Simulation summary

| crystal | space group | functional | result |
|---|---|---|---|
| InCoMn2 | Imm2 | r2SCAN meta-GGA | nearest-neighbour bond length d(Mn–Co) 2.55 Å; nearest-neighbour bond length d(Co–In) 2.69 Å; minimum Mn–Mn interatomic distance 2.70 Å |
| Zn16IrZr2 | R3m | r2SCAN meta-GGA | minimum Zn–Zn interatomic distance 2.47 Å; nearest-neighbour bond length d(Ir–Zn) 2.63 Å; nearest-neighbour bond length d(Zr–Ir) 2.82 Å; nearest-neighbour bond length d(Zr–Zn) 3.00 Å |
| AlY2 | P63/mmc | r2SCAN meta-GGA | nearest-neighbour bond length d(Y–Al) 3.04 Å; minimum Y–Y interatomic distance 3.34 Å |
| Np2RbCl8 | P-1 | r2SCAN+U | nearest-neighbour bond length d(Np–Cl) 2.74 Å; nearest-neighbour bond length d(Rb–Cl) 3.34 Å |
| ULi2K2Se4 | C2/m | r2SCAN+rVV10 | nearest-neighbour bond length d(Li–Se) 2.53 Å; nearest-neighbour bond length d(U–Se) 2.83 Å; nearest-neighbour bond length d(K–Se) 3.37 Å |
| AuZr2 | I4/mmm | r2SCAN meta-GGA | nearest-neighbour bond length d(Zr–Au) 2.99 Å |
| In3Y5Sr | P63/mcm | r2SCAN meta-GGA | nearest-neighbour bond length d(Y–In) 3.08 Å; minimum Sr–Sr interatomic distance 3.45 Å; minimum Y–Y interatomic distance 3.45 Å |
| Ga6Ni6Mg | Immm | r2SCAN meta-GGA | nearest-neighbour bond length d(Ni–Ga) 2.44 Å; nearest-neighbour bond length d(Mg–Ga) 2.68 Å |